Computed values

formula  symmetry  case  theory  remark  result
Heusler TiPd2Al  Fm-3m, cubic  Sc_Ti center, 1 out of 8  GGA-PBEsol  -  DOS near E_F (about ±0.4 eV) 0.709 states/eV per atom
Fe5B2Si  I4/mcm, tetragonal  Be_Si center, 1 out of 4  GGA-PBEsol  doubtful: it relaxed to a cell whose proportions differ from the given one's by over 8%  DOS near E_F (about ±0.4 eV) 0.880 states/eV per atom; spin polarization P close to the Fermi level -39.94 %; net μ_spin per cell 32 μB; maximum spin magnetic moment on a single atom 1.890 μB
Sr2Au4InSn3  P-4m2, tetragonal  -  r²SCAN  -  DOS near E_F (about ±0.4 eV) 0.379 states/eV per atom
Y4Ir3Au  P4/mmm  Ta substituting for Y (13-fold site), 12.5% Ta  r²SCAN  -  DOS near E_F (about ±0.4 eV) 0.560 states/eV per atom
ScIr2In  P4/mmm, tetragonal  V_Ir⁰ center, 32 atoms/cell  r²SCAN  -  DOS near E_F (about ±0.4 eV) 0.278 states/eV per atom
Mo10B5C  F222  far pair  OFR2  -  DOS near E_F (about ±0.4 eV) 0.550 states/eV per atom
TaMoCo5Al  Amm2, orthorhombic  -  r²SCAN  -  DOS near E_F (about ±0.4 eV) 0.801 states/eV per atom
Cu4Zn3  R-3, rhombohedral  -  optB88-vdW  -  DOS near E_F (about ±0.4 eV) 0.256 states/eV per atom
Cu5Al4  I4/mmm, tetragonal  Pd_Cu center (next to 4 Al and 8 Cu), 1 out of 15  GGA-PBEsol  -  DOS near E_F (about ±0.4 eV) 0.270 states/eV per atom
LaScPd10Ge4  C2/m, monoclinic  -  r2SCAN+rVV10  -  DOS near E_F (about ±0.4 eV) 0.443 states/eV per atom
TiTa6W5  Immm, orthorhombic  V_Ta⁰ center (next to 1 Ti and 7 W), 24 atoms/cell  rev-vdW-DF2  -  DOS near E_F (about ±0.4 eV) 0.968 states/eV per atom
WMoCrC3  P-6, hexagonal  -  optB86b-vdW  -  DOS near E_F (about ±0.4 eV) 0.274 states/eV per atom